Computed values

SiO₂ (amorphous, 4.1 surface OH per nm²), C atom (in a molecule with no bond to the surface; bonded to 3 F and C) of intact adsorbed CF3COOH, adsorption density 0.69 nm⁻² | PBEsol ΔSCF on r2SCAN+rVV10 geometries (remark: not checked against measurements; one small patch, and a learned potential made the glass; the surface is metastable, as it has a lower form) | ΔBE(C 1s) vs. C bonded to 3 F and C in CF₃COOH(g) -0.93 eV